We ran r²SCAN+rVV10 on the added Zr atom (originally bonded to 6 F) carrying 1 CF3COO (the surface has 1 F fewer) on β-ZrF4(100) with one added ZrF4 unit (1.54 nm² cell) and found that its net Bader charge on the Zr atom is 2.84 e, its Σq_Bader over the ligands is -0.68 e, its Zr atom outward displacement is 0.13 Å, its shortest zirconium–surface bond length is 2.14 Å and its remaining surface coordination of the Zr atom, ligands excluded is 4.